Calculated properties

gamma-Bi2O7Sn2 was studied in HSE06+D3, where its calculated band gap equals 3.85 eV. As measured, Bi2O7Sn2 (phase not stated) has an optical gap of 2.79 eV (powder, direct-transition Tauc plot, UV-vis diffuse reflectance).
Within r2SCAN+rVV10, BiInSe2 in C2/m, no. 12 is found to have a calculated band gap of 0.00 eV.